At the a collision-limit estimate on ωB97M-V//PBE0-D3(BJ) level, the gas-phase reaction [WCl5]2 → 2 WCl5 (remark: not checked against measurements; a ground state's spin is unsure; spin-orbit coupling is treated only roughly; at the collision or kT/h limit) shows an upper bound on log10(k∞/s⁻¹) at 400 °C of 13.1.
At the a collision-limit estimate on ωB97M-V//PBE0-D3(BJ) level, the gas-phase reaction Nb(NtBu)Et3 → Nb(NtBu)Et2 + Et (remark: not checked against measurements) shows an upper bound on log10(k∞/s⁻¹) at 200 °C of -10.3, an upper bound on log10(k∞/s⁻¹) at 300 °C of -5.1 and an upper bound on log10(k∞/s⁻¹) at 400 °C of -1.4.